An O atom (bonded to 2 In and 1 Ga; to 3 In and 1 Ga without the defect; 2.23 Å from the defect) at an O vacancy (charge +2; the missing O was bonded to 2 In and 1 Zn; nearest metals Zn at 2.0 Å, In at 2.1 Å, In at 2.3 Å, Zn at 2.7 Å and Zn at 3.1 Å) in am-InGaZnO4 was studied in DFT-r2SCAN (remark: not checked against measurements; a learned potential made the glass; without the cell's charged background, about 0.2 eV higher per unit of positive charge; with the core hole its sign may differ), where its initial-state chemical shift of the O 1s binding energy from its mean in the defect-free film equals 0.44 eV and its defect-induced initial-state shift in the O 1s binding energy of the same atom equals 0.38 eV.